indium(III) phosphide, As<sub>i</sub> defect by HSE06 (remark: the guest may have taken a host atom's site) → distance from the As atom to its nearest neighbour, P (charge +1) 2.50 Å, distance from the As atom to its nearest neighbour, In (charge 0) 2.55 Å
pristine RuAl(110), Si atom (in ISi; bonded to I, and to 2 Ru of the surface) of reacted SiI4 (split into ISi (on Ru) and 3 × I (on Ru)), coverage 1.00 × 10¹⁴ cm⁻² by r2SCAN ΔSCF on r2SCAN+rVV10 geometries (remark: its lab check passed, but had no case like this; other products may be lower) → core-level Si 2p3/2 binding energy (from the Fermi level, calibrated to one measured line) 99.56 eV
gaseous NbCl3⁻, quartet, anion of: niobium trichloride by ωB97X-D3(BJ) → Hirshfeld charge on the Nb atom 0.20 e, Hirshfeld charge on each Cl atom -0.40 e, Hirshfeld spin population on the Nb atom 2.71, Hirshfeld spin population on each Cl atom 0.10
amorphous In-Ga-Zn oxide (In:Ga:Zn = 1:1:2), O atom (bonded to 1 In and 3 Zn at 1.94 to 2.22 Å), defect-free, quenched sample 1 by r2SCAN (remark: such values missed their lab check; a learned potential made the glass) → quadrupole coupling C_Q of ¹⁷O -1.46 MHz, field-gradient asymmetry η 0.69
AlH<sub>2</sub>(a) → AlH(a) + H(a) on the Al-terminated (110) face of Al<sub>3</sub>Ti by harmonic transition-state theory on optB88-vdW//rev-vdW-DF2 (remark: the same calculation in rev-vdW-DF2 missed its lab check on barriers) → log10 of the forward rate constant in s⁻¹ (200 °C) 10.0, log10 of the forward rate constant in s⁻¹ (300 °C) 10.6, log10 of the forward rate constant in s⁻¹ (400 °C) 11.1, log10 of the backward rate constant in s⁻¹ (300 °C, per site at unit coverages) 11.0
gaseous ZrCl4(AsH3), name: (arsine)tetrachlorozirconium by B2GP-PLYP-D3(BJ)//ωB97X-D3(BJ) (remark: not checked against measurements) → vertical ionization energy 10.32 eV, adiabatic ionization energy 9.55 eV, vertical electron affinity 0.97 eV, adiabatic electron affinity 1.44 eV, anion vertical detachment energy 1.84 eV
bare Rh(111), surface Rh atom (bonded to 9 Rh, and to C of the adsorbate; 0.1 Å above the adsorbate-free surface's top heavy atom) beside intact adsorbed CF3, coverage 1.01 per nm² by r2SCAN on r2SCAN+rVV10 geometries → Bader charge of Rh (ground state) 0.06 e, Bader charge of Rh (with the core hole, counting its charge) -0.07 e
vanadium on Mo's site in free-standing monolayer MoS2 (2H) under 2% biaxial compression by HSE06 (remark: a hybrid suits the metal reservoir poorly; a lower bound, as the guest's own compounds aren't counted; not checked against measurements) → formation energy when neutral (Mo-rich, with V from bcc V) 0.29 eV, formation energy when neutral (S-rich, with V from bcc V) -2.59 eV
CH3CH2CHC adsorbed on Ni/Si-terminated NiSi(111) by r2SCAN+rVV10//rev-vdW-DF2 (remark: the same calculation in rev-vdW-DF2 missed its lab check) → formation energy (against CH4(g) and H2(g)) 3.17 eV
reaction Ru(C2H5)Cp(CO)2* → Ru(cyclo[CCHCHCHCH])(C2H5)(CO)2* + H* on Ru(10-15) by harmonic transition-state theory on rev-vdW-DF2 (remark: this method missed its lab check on barriers) → log10 of the forward rate constant in s⁻¹ (200 °C) 9.5, log10 of the forward rate constant in s⁻¹ (300 °C) 10.1, log10 of the forward rate constant in s⁻¹ (400 °C) 10.4, log10 of the backward rate constant in s⁻¹ (300 °C, per site at unit coverages) -5.5, log10 of the reaction probability per collision from the gas (300 °C) 0.0
monoclinic P21/c phase of HfO<sub>2</sub> with 12.5% substitutional Ta on the cation sublattice, compensated by vacancies on 3.12% of the same sublattice, relaxed lattice parameters and positions (zero stress), one Hf<sub>27</sub>Ta<sub>4</sub>O<sub>64</sub> SQS, no configurational averaging by r2SCAN+rVV10 → mean Bader charge of Ta 3.01 e, mean Bader charge of Hf 2.72 e, mean Bader charge of O -1.34 e
amorphous Al<sub>2</sub>O<sub>3</sub> on the (001) surface of bixbyite In<sub>2</sub>O<sub>3</sub>, mean line of the regular O atoms inside the amorphous Al2O3 in a stack by PBEsol ΔSCF on HSE06 geometries (remark: one small model of the interface; includes this model's interface dipole) → core-level O 1s binding energy (from the valence band maximum of bixbyite In2O3, calibrated to one measured line) 529.25 eV
amorphous Si<sub>3</sub>N<sub>4</sub> surface with 4.3 NH<sub>2</sub> nm⁻² and 4.3 NH nm⁻², reaction Mo(CO)6 → Mo(CO)5* + CO, A = 1.16 nm², P = 10 Pa by transition-state theory on r2SCAN+rVV10 (remark: this method missed its lab check on sticking probabilities; its edge-sharing tetrahedra may be unusually reactive; one patch of a glass that a learned potential made; the slab has a lower form) → Arrhenius activation energy of the reaction from the adsorbed state (250 °C) 1.08 eV, log10 of the prefactor of the reaction from the adsorbed state in s⁻¹ (250 °C) 12.6, log10 of the rate constant of the reaction from the adsorbed state in s⁻¹ (250 °C) 2.2, log10 of the reverse rate constant in s⁻¹ (250 °C) 3.4, log10 of the reaction probability per collision (250 °C) -10.3
Ta(110) with 0.8 Cl/nm² on the terrace, etch step *TaCl4 + *Cl → TaCl5(g) (the Ta is an adatom, and takes Cl from the terrace), 1.23 nm² surface cell by r2SCAN+rVV10 (remark: the initial surface has a lower form) → zero-point correction to the reaction energy (to the separated products) -0.01 eV
Cu<sub>2</sub>Al<sub>3</sub> (P-3m1, No. 164), substitutional Al on the Cu sublattice paired with a single Cu vacancy by PBEsol (remark: not checked against measurements) → binding energy (positive if they attract) (Cu vacancy and Al on Cu's site) 0.19 eV
H-terminated Si(100)-(2×1), one H per surface dimer atom, reaction Si-H* + Mo(MeCp)(CO)2(NO) → Si-Mo(CO)2(NO)* + MeCpH (Mo(MeCp)(CO)2(NO) = dicarbonyl(methylcyclopentadienyl)(nitrosyl)molybdenum), 1.18 nm² supercell by ωB97M-V//r2SCAN+rVV10 (remark: r2SCAN+rVV10 missed its lab check on barriers) → activation barrier (from the adsorbed state) 2.51 eV, transition-state energy (relative to the separated reactants) 1.80 eV